Calculated properties

Formula, Space group, System, Theory, Remark, Result
silver lead silicide (AgPbSi), "P63/mmc, No. 194", -, r²SCAN, doubtful, electronic density of states near the Fermi level (within about 0.2 eV) 0.358 states/eV per atom
K2TaNbO6, Pm, "-2.25% biaxial strain in the (001) plane, other dimensions held", PET-MAD-S 1.6 (machine-learned potential), -, E_strained − E_unstrained 15.17 meV atom⁻¹; average in-plane stress (σ_xx + σ_yy)/2 (tensile > 0) -9.127 GPa
1T-HfSe2, "P-3m1, No. 164", -, PBE+D3(BJ), -, single-crystal elastic constant C33 45.72 GPa; single-crystal elastic constant C44 14.18 GPa; Poisson's ratio ν_H in the Hill approximation 0.202
gadolinium lanthanum ruthenium silicide (GdLaRu4Si4), "Cmmm, No. 65", "(010)-plane biaxial strain: +1%, cell clamped out of plane", r²SCAN, -, net spin moment 0.7 μB/atom
potassium lithium niobium oxide (KLiNb2O6), "R3, No. 146", -, r²SCAN, doubtful: it includes the strain energy of another functional's geometry, E_f -2.8 eV per atom
ScSbSe2Te, -, "two-dimensional (2D) nanosheet, biaxial strain ε_∥ = +2%", HSE06, -, calculated VBM–CBM gap 1.1 eV
hafnium aluminum nitride (Hf3AlN), "Cmcm, No. 63", -, PBE, -, mean atomic volume 17 Å³ per atom
nickel germanide (Ni2Ge3), "P-3m1, No. 164", -, r²SCAN, doubtful: it includes the strain energy of another functional's geometry, E_f 0.0 eV per atom